Calculated properties

SiHCl₃ adsorbed on H-terminated Si(111), with one H on each top Si atom (adsorbed without dissociation, 0.87/nm²) was studied in r²SCAN+rVV10 (remark: not checked against measurements), where its adsorption energy (negative if bound) equals -0.25 eV.

hexafluoroacetylacetone (enol) adsorbed on Si0.5Ge0.5(100)-(2×1), with one Cl on each dimer atom (adsorbed without dissociation, 0.82/nm²) was studied in RPBE-D3//r²SCAN+rVV10 (remark: not checked against measurements; one random arrangement of the alloy), where its adsorption energy (negative if bound) equals -0.29 eV.

Within RPA@PBEsol//r²SCAN+rVV10, RuO4 adsorbed on α-cristobalite SiO2(101) with 4.9 single silanols per nm² (coverage 0.61 per nm², intact) (remark: not checked against measurements) is found to have an adsorption energy (negative if bound) of -0.31 eV.

amorphous HfO₂ bearing 6.7 OH per nm², with adsorbed NH₃ (adsorbed without dissociation, 0.84/nm²) was studied in rev-vdW-DF2//r²SCAN+rVV10 (remark: not checked against measurements; one small patch, and a learned potential made the glass), where its adsorption energy (negative if bound) equals -0.93 eV.